Relaxed structures from a DFT study of these cases:
- tetrakis(ethylmethylamido)hafnium adsorbed on bare TiC(100)
- the reaction Hf(NEtMe)4 → Hf(NEtMe)3* + NEtMe* (Hf(NEtMe)4 = tetrakis(ethylmethylamido)hafnium) on bare TiC(100)
- the reaction Hf(NEtMe)4 → C12H31HfN4* + H* (by C-H scission; Hf(NEtMe)4 = tetrakis(ethylmethylamido)hafnium) on bare TiC(100)

They can include metastable forms and reference structures, such as a clean host or a free molecule. Learned potentials proposed many of the starting structures, and made any amorphous part.

A slab (C64H32HfN4Ti52), relaxed in r2SCAN+rVV10 with the first 52 atoms held:
153
Lattice="11.0156 0 0 0 11.0156 0 0 0 30" pbc="T T F"
C 0 0 6
Ti 2.118 0.424 6
C 4.237 0.847 6
Ti 6.355 1.271 6
C 8.474 1.695 6
Ti 10.592 2.118 6
C 1.695 2.542 6
Ti 3.813 2.966 6
C 5.932 3.389 6
Ti 8.05 3.813 6
C 10.168 4.237 6
Ti 1.271 4.66 6
C 3.389 5.084 6
Ti 5.508 5.508 6
C 7.626 5.932 6
Ti 9.745 6.355 6
C 0.847 6.779 6
Ti 2.966 7.203 6
C 5.084 7.626 6
Ti 7.203 8.05 6
C 9.321 8.474 6
Ti 0.424 8.897 6
C 2.542 9.321 6
Ti 4.66 9.745 6
C 6.779 10.168 6
Ti 8.897 10.592 6
Ti 0 0 8.16
C 2.118 0.424 8.16
Ti 4.237 0.847 8.16
C 6.355 1.271 8.16
Ti 8.474 1.695 8.16
C 10.592 2.118 8.16
Ti 1.695 2.542 8.16
C 3.813 2.966 8.16
Ti 5.932 3.389 8.16
C 8.05 3.813 8.16
Ti 10.168 4.237 8.16
C 1.271 4.66 8.16
Ti 3.389 5.084 8.16
C 5.508 5.508 8.16
Ti 7.626 5.932 8.16
C 9.745 6.355 8.16
Ti 0.847 6.779 8.16
C 2.966 7.203 8.16
Ti 5.084 7.626 8.16
C 7.203 8.05 8.16
Ti 9.321 8.474 8.16
C 0.424 8.897 8.16
Ti 2.542 9.321 8.16
C 4.66 9.745 8.16
Ti 6.779 10.168 8.16
C 8.897 10.592 8.16
C 0 0 10.316
Ti 2.12 0.427 10.296
C 4.24 0.857 10.321
Ti 6.352 1.297 10.316
C 8.469 1.697 10.323
Ti 10.592 2.116 10.288
C 1.696 2.539 10.31
Ti 3.839 2.969 10.311
C 5.932 3.389 10.297
Ti 8.026 3.805 10.31
C 10.17 4.235 10.305
Ti 1.272 4.664 10.3
C 3.394 5.09 10.343
Ti 5.511 5.485 10.321
C 7.622 5.929 10.314
Ti 9.741 6.352 10.287
C 0.852 6.782 10.329
Ti 2.956 7.211 10.304
C 5.074 7.628 10.329
Ti 7.202 8.054 10.288
C 9.316 8.474 10.315
Ti 0.434 8.892 10.312
C 2.542 9.312 10.336
Ti 4.653 9.74 10.304
C 6.781 10.165 10.309
Ti 8.895 10.593 10.29
Ti 11.009 0.007 12.385
Ti 4.245 0.854 12.389
Ti 8.48 1.686 12.399
Ti 1.698 2.544 12.379
Ti 10.157 4.222 12.367
Ti 3.39 5.065 12.41
Ti 7.634 5.934 12.38
Ti 0.774 6.753 12.437
Ti 5.114 7.624 12.395
Ti 9.309 8.48 12.383
Ti 6.776 10.178 12.382
C 2.122 0.437 12.492
C 6.362 1.233 12.487
C 10.594 2.115 12.498
C 3.801 2.97 12.514
C 8.08 3.824 12.481
C 1.269 4.638 12.473
C 5.522 5.533 12.495
C 9.73 6.345 12.48
C 7.204 8.049 12.499
C 0.401 8.905 12.507
Ti 2.539 9.384 12.47
C 4.678 9.758 12.484
C 8.902 10.594 12.5
Ti 5.952 3.393 12.677
C 2.952 7.203 12.674
N 6.115 3.246 14.693
Hf 2.519 7.405 14.825
H 8.808 2.411 14.935
H 5.38 7.789 14.95
H 4.346 2.183 15
H 7.665 4.6 15.002
H 10.649 4.739 15.018
H 10.392 8.28 14.957
N 2.537 9.468 15.033
H 0.461 9.862 14.953
H 1.384 4.627 15.123
N 0.628 6.607 15.055
H 4.62 9.705 15.069
H 3.709 0.165 15.237
H 1.48 0.271 15.171
H 9.562 6.762 15.223
H 5.808 1.225 15.282
H 5.96 6.154 15.256
C 5.367 2.231 15.394
C 7.195 3.752 15.512
C 0.525 5.205 15.466
C 10.451 7.339 15.51
C 1.355 10.233 15.453
C 3.743 10.131 15.557
C 5.347 6.96 15.673
C 8.28 2.725 15.843
N 3.983 6.516 15.898
H 7.861 1.838 16.321
H 4.512 4.539 16.301
H 5.301 2.439 16.475
H 9.025 3.154 16.519
H 6.79 4.136 16.467
H 1.191 10.186 16.535
H 0.436 5.105 16.555
H 5.824 7.346 16.584
C 3.905 5.335 16.749
H 2.871 4.978 16.755
C 10.429 7.623 17.008
C 3.902 10.066 17.071
H 0.299 8.186 17.315
H 9.548 8.217 17.261
H 3.927 9.026 17.41
H 4.842 10.543 17.361
H 10.39 6.706 17.597
H 3.097 10.581 17.596
C 4.344 5.58 18.189
H 5.394 5.868 18.249
H 3.745 6.371 18.647
H 4.219 4.669 18.779

A slab (C64H32HfN4Ti52), relaxed in r2SCAN+rVV10 with the first 52 atoms held:
153
Lattice="11.0156 0 0 0 11.0156 0 0 0 30" pbc="T T F"
C 0 0 6
Ti 2.118 0.424 6
C 4.237 0.847 6
Ti 6.355 1.271 6
C 8.474 1.695 6
Ti 10.592 2.118 6
C 1.695 2.542 6
Ti 3.813 2.966 6
C 5.932 3.389 6
Ti 8.05 3.813 6
C 10.168 4.237 6
Ti 1.271 4.66 6
C 3.389 5.084 6
Ti 5.508 5.508 6
C 7.626 5.932 6
Ti 9.745 6.355 6
C 0.847 6.779 6
Ti 2.966 7.203 6
C 5.084 7.626 6
Ti 7.203 8.05 6
C 9.321 8.474 6
Ti 0.424 8.897 6
C 2.542 9.321 6
Ti 4.66 9.745 6
C 6.779 10.168 6
Ti 8.897 10.592 6
Ti 0 0 8.16
C 2.118 0.424 8.16
Ti 4.237 0.847 8.16
C 6.355 1.271 8.16
Ti 8.474 1.695 8.16
C 10.592 2.118 8.16
Ti 1.695 2.542 8.16
C 3.813 2.966 8.16
Ti 5.932 3.389 8.16
C 8.05 3.813 8.16
Ti 10.168 4.237 8.16
C 1.271 4.66 8.16
Ti 3.389 5.084 8.16
C 5.508 5.508 8.16
Ti 7.626 5.932 8.16
C 9.745 6.355 8.16
Ti 0.847 6.779 8.16
C 2.966 7.203 8.16
Ti 5.084 7.626 8.16
C 7.203 8.05 8.16
Ti 9.321 8.474 8.16
C 0.424 8.897 8.16
Ti 2.542 9.321 8.16
C 4.66 9.745 8.16
Ti 6.779 10.168 8.16
C 8.897 10.592 8.16
C 11.014 0.003 10.323
Ti 2.128 0.422 10.297
C 4.249 0.846 10.342
Ti 6.341 1.254 10.302
Ti 10.598 2.115 10.288
C 1.69 2.543 10.323
Ti 3.825 2.956 10.298
C 5.928 3.377 10.333
Ti 8.046 3.808 10.304
C 10.17 4.232 10.328
Ti 1.271 4.668 10.289
C 3.389 5.09 10.312
Ti 5.503 5.514 10.281
C 7.624 5.934 10.307
Ti 9.745 6.362 10.282
C 0.847 6.781 10.318
Ti 2.967 7.203 10.288
C 5.083 7.623 10.316
Ti 7.2 8.053 10.293
C 9.322 8.47 10.316
Ti 0.426 8.889 10.284
C 2.542 9.322 10.317
Ti 4.669 9.758 10.317
C 6.774 10.177 10.34
Ti 8.88 10.593 10.311
C 8.467 1.691 10.358
Ti 8.438 1.695 12.429
Ti 1.729 2.566 12.365
Ti 5.914 3.421 12.388
Ti 10.159 4.286 12.378
Ti 3.386 5.091 12.377
Ti 7.624 5.938 12.364
Ti 0.853 6.781 12.396
Ti 5.075 7.614 12.382
Ti 9.328 8.463 12.379
Ti 2.539 9.311 12.379
Ti 0.005 10.971 12.366
C 2.111 0.423 12.486
Ti 4.194 0.839 12.505
C 3.796 2.993 12.466
C 8.041 3.837 12.467
C 1.274 4.674 12.501
C 5.507 5.502 12.507
C 9.743 6.356 12.513
C 2.962 7.205 12.503
C 7.208 8.031 12.471
C 0.42 8.899 12.497
C 4.643 9.721 12.511
Ti 6.788 10.099 12.484
C 8.909 10.584 12.495
C 10.568 2.132 12.581
C 6.337 1.261 12.762
H 0.044 1.856 13.558
H 7.396 4.466 14.843
H 5.06 8.669 14.831
H 2.393 2.214 14.889
H 8.612 8.706 14.85
N 6.836 9.804 14.941
Hf 6.143 0.761 15.048
N 4.023 0.902 14.98
H 3.94 2.995 14.999
H 6.543 7.722 14.993
H 3.553 9.855 14.99
H 8.835 10.424 15.041
H 2.163 10.932 15.017
H 9.588 4.404 15.084
H 9.394 1.382 15.177
N 7.664 2.422 15.266
C 8.949 2.366 15.322
C 6.035 8.637 15.321
C 3.374 2.153 15.401
H 5.942 3.62 15.394
C 8.224 9.59 15.392
C 3.18 10.792 15.404
H 10.885 3.257 15.499
C 7.024 3.704 15.533
C 9.838 3.507 15.663
H 5.873 8.569 16.403
H 3.121 10.69 16.493
H 7.208 4.011 16.565
H 9.71 3.778 16.719
C 3.145 2.342 16.896
C 8.445 9.37 16.883
N 6.355 0.982 17.148
H 2.688 3.321 17.06
H 9.513 9.22 17.058
H 5.02 10.36 17.103
H 2.476 1.59 17.315
H 7.925 8.485 17.254
H 4.089 2.309 17.439
H 8.116 10.235 17.458
H 7.966 2.221 17.638
C 5.521 11.015 17.82
C 7.154 1.684 18.132
H 4.726 0.441 18.437
H 5.912 3.45 18.417
H 6.12 10.361 18.475
H 7.646 0.951 18.797
C 6.383 2.667 19.016
H 5.597 2.167 19.584
H 7.055 3.143 19.734

A slab (C64H32HfN4Ti52), relaxed in r2SCAN+rVV10 with the first 52 atoms held:
153
Lattice="11.0156 0 0 0 11.0156 0 0 0 30" pbc="T T F"
C 0 0 6
Ti 2.118 0.424 6
C 4.237 0.847 6
Ti 6.355 1.271 6
C 8.473 1.695 6
Ti 10.592 2.118 6
C 1.695 2.542 6
Ti 3.813 2.966 6
C 5.931 3.389 6
Ti 8.05 3.813 6
C 10.168 4.237 6
Ti 1.271 4.66 6
C 3.389 5.084 6
Ti 5.508 5.508 6
C 7.626 5.931 6
Ti 9.745 6.355 6
C 0.847 6.779 6
Ti 2.966 7.203 6
C 5.084 7.626 6
Ti 7.203 8.05 6
C 9.321 8.473 6
Ti 0.424 8.897 6
C 2.542 9.321 6
Ti 4.66 9.745 6
C 6.779 10.168 6
Ti 8.897 10.592 6
Ti 0 0 8.16
C 2.118 0.424 8.16
Ti 4.237 0.847 8.16
C 6.355 1.271 8.16
Ti 8.473 1.695 8.16
C 10.592 2.118 8.16
Ti 1.695 2.542 8.16
C 3.813 2.966 8.16
Ti 5.931 3.389 8.16
C 8.05 3.813 8.16
Ti 10.168 4.237 8.16
C 1.271 4.66 8.16
Ti 3.389 5.084 8.16
C 5.508 5.508 8.16
Ti 7.626 5.931 8.16
C 9.745 6.355 8.16
Ti 0.847 6.779 8.16
C 2.966 7.203 8.16
Ti 5.084 7.626 8.16
C 7.203 8.05 8.16
Ti 9.321 8.473 8.16
C 0.424 8.897 8.16
Ti 2.542 9.321 8.16
C 4.66 9.745 8.16
Ti 6.779 10.168 8.16
C 8.897 10.592 8.16
C 0 0 10.316
Ti 2.117 0.424 10.29
C 4.237 0.844 10.308
Ti 6.359 1.265 10.285
C 8.476 1.693 10.312
Ti 10.59 2.12 10.292
C 1.696 2.544 10.319
Ti 3.811 2.985 10.31
C 5.931 3.404 10.333
Ti 8.045 3.836 10.315
C 10.162 4.239 10.318
Ti 1.285 4.662 10.307
C 3.397 5.084 10.325
Ti 5.51 5.509 10.318
C 7.616 5.932 10.332
Ti 9.727 6.352 10.311
C 0.851 6.777 10.315
Ti 2.971 7.182 10.309
C 5.088 7.612 10.332
Ti 7.206 8.027 10.315
C 9.318 8.471 10.319
Ti 0.424 8.897 10.292
C 2.541 9.324 10.31
Ti 4.659 9.75 10.286
C 6.779 10.171 10.311
Ti 8.898 10.592 10.291
Ti 0.001 0.001 12.394
Ti 4.236 0.843 12.374
Ti 8.477 1.693 12.383
Ti 1.686 2.532 12.394
Ti 5.942 3.348 12.389
Ti 10.177 4.235 12.391
Ti 0.839 6.78 12.381
Ti 5.071 7.664 12.39
Ti 9.33 8.484 12.394
Ti 2.538 9.324 12.379
Ti 6.783 10.172 12.379
C 2.117 0.424 12.5
C 6.357 1.269 12.477
C 10.592 2.114 12.499
C 3.822 2.939 12.481
C 8.053 3.789 12.5
C 1.249 4.654 12.478
C 9.767 6.356 12.484
C 2.962 7.231 12.483
C 7.202 8.077 12.499
C 0.427 8.901 12.49
C 4.661 9.751 12.484
C 8.901 10.593 12.498
Ti 3.362 5.071 12.574
Ti 7.648 5.947 12.62
C 5.497 5.508 12.721
H 9.867 7.807 14.603
H 5.237 8.261 14.645
H 5.201 2.02 14.834
N 3.202 4.986 14.799
H 3.33 2.9 14.91
H 1.683 3.528 14.878
H 9.681 5.199 14.933
N 7.702 5.996 14.855
H 2.576 7.005 14.936
Hf 5.448 5.402 15.022
H 1.259 5.812 14.975
H 8.377 4.01 15.115
H 7.335 8.045 15.055
H 7.689 1.746 15.237
C 2.697 3.693 15.299
C 2.295 6.022 15.304
C 8.679 5.025 15.363
C 7.947 7.288 15.541
H 6.706 0.338 15.643
C 9.381 7.802 15.585
C 4.909 8.268 15.698
H 3.893 8.687 15.691
C 5.65 2.209 15.814
C 6.922 1.373 15.921
N 5.848 3.64 15.952
H 9.386 8.823 15.974
H 10.027 7.195 16.223
H 5.575 9.002 16.183
N 5.001 6.96 16.285
H 2.288 6.058 16.397
H 8.793 5.105 16.453
H 4.928 1.858 16.571
H 7.599 7.21 16.584
C 2.596 3.554 16.816
H 7.336 1.369 16.931
H 2.362 2.516 17.065
C 6.422 3.986 17.244
H 1.812 4.177 17.248
H 3.545 3.811 17.293
H 6.582 5.069 17.329
H 7.402 3.526 17.405
C 4.854 6.972 17.733
H 2.751 7.536 17.829
H 5.762 3.688 18.075
H 4.706 5.944 18.076
H 3.862 8.886 18.071
H 5.788 7.329 18.206
C 3.706 7.825 18.269
H 3.636 7.699 19.351
